BaCuN (C2/c, no. 15) by DFT-r2SCAN -> fraction of the positive contribution to thermal expansion canceled by modes with negative Grüneisen parameters at 300 K (r2SCAN) 1 %, r2SCAN full-QHA average linear CTE at 300 K 12.9 ×10⁻⁶ K⁻¹
Zn2Al2S5 (C2) by DFT-HSE06 -> calculated energy band gap 4.05 eV
Sc₁₂Ni₆Bi (Im3̄, no. 204) by DFT-r2SCAN -> crystal density 4.92 g/cm3, decomposition energy (negative if stable) 8 meV per atom, E_coh 4.55 eV/atom, density of states at the Fermi level 1.05 per eV per atom
Ga3AlN4 (Cm), (10-1) surface by DFT-r2SCAN -> E_surf 2.00 J/m2
hexalithium disilicate (Li₆Si₂O₇) (P4̄2₁m, no. 113), (001) facet by DFT-r2SCAN -> ionization potential (IP) 6.28 eV
YHf2Ru3 (P4/mmm) by DFT-r2SCAN -> bulk modulus B0 174 GPa
Ti₄NbN₄ (I4/m, no. 87) by DFT-r2SCAN -> cell volume per atom 10.7 Å³/atom
AgMg₂InSe₄ (I4̄2m, no. 121) by r2SCAN+rVV10 -> magnetization M 0.00 μB/atom
TaMn₃Ni₁₂ (211) (Im3̄m, no. 229) by DFT-r2SCAN -> E_surf 2.57 J/m2
TlY₅Te₄ (I4/m, no. 87) by DFT-r2SCAN -> shear modulus 34 GPa, Young's modulus of elasticity 87 GPa
Na2MnGeO4 (Pc) by r2SCAN, with HSE06's ε∞ -> highest phonon frequency at Γ with the non-analytical term correction 792 cm⁻¹
Na₂LiAu₄ (R3̄m, no. 166) by DFT-r2SCAN -> bulk modulus B0 54 GPa
InSnBr3 (R3c) by DFT-HSE06 -> electron Fermi-surface complexity factor calculated with the HSE06 hybrid functional 0.9, minimum eigenvalue of the electron effective mass tensor at the HSE06 level 0.76 m₀, maximum eigenvalue of the electron effective mass tensor at the HSE06 level 0.98 m₀, smallest HSE06 direct gap between the first and second conduction bands near the band edge 0.27 eV, assured HSE06 conduction-band complexity factor 0.9, assured HSE06 electron DOS effective mass 0.85 m₀
YTh3 (C2/m) by the bands' velocities (r2SCAN, with PBEsol's spin-orbit correction) -> plasma frequency (r2SCAN, with any SOC correction) 4.37 eV
PrZnGa₃ (I4mm, no. 107) by DFT-r2SCAN -> crystal density 7.11 g/cm3, decomposition energy (negative if stable) 3 meV per atom, density of states at the Fermi level 0.20 per eV per atom
Ta₆C₃N (R3, no. 146) by DFT-r2SCAN -> shear modulus 141 GPa, Young's modulus of elasticity 365 GPa